orthorhombic Sc3CoC4 [Immm]
functional: DFT (r2SCAN)
heat of formation: -0.53 eV per atom

Cu2Ga2Te3S [C2]
functional: HSE06+D3
heat of formation: -0.41 eV per atom

monoclinic CaLaMgTaO6 [Pc]
functional: DFT (r2SCAN)
heat of formation: -3.42 eV per atom

In2BiP [I-42d]
functional: r2SCAN+rVV10
heat of formation: -0.16 eV per atom

HfTiN2 [R-3m]
functional: DFT (r2SCAN)
heat of formation: -1.89 eV per atom

B3 BeTe
functional: r2SCAN+rVV10
heat of formation: -0.46 eV per atom

Pd3Se [Cmcm]
functional: DFT (r2SCAN)
heat of formation: -0.19 eV per atom

TaRu7 [P-6m2]
functional: DFT (r2SCAN)
heat of formation: -0.10 eV per atom

BeSiAsP [I212121]
functional: DFT (r2SCAN)
heat of formation: -0.37 eV per atom

tetragonal LaPd2Ga2 [P4/nmm]
functional: DFT (r2SCAN)
heat of formation: -0.87 eV per atom

tetragonal Cu4MnSe4 [I-42m]
functional: DFT (r2SCAN)
heat of formation: -0.34 eV per atom

rhombohedral HgAl2Sb2O7 [R32]
functional: DFT (r2SCAN)
heat of formation: -1.93 eV per atom

MgAlCrO4 [Imma]
functional: hybrid DFT (HSE06)
heat of formation: -2.83 eV per atom

Na2CeO3 [C2/c]
functional: DFT (r2SCAN)
heat of formation: -2.67 eV per atom

PrGa5 [Immm], no spin
functional: DFT (r2SCAN)
heat of formation: -0.35 eV per atom

monoclinic ZrTiC [C2/m]
functional: DFT (r2SCAN)
heat of formation: -0.70 eV per atom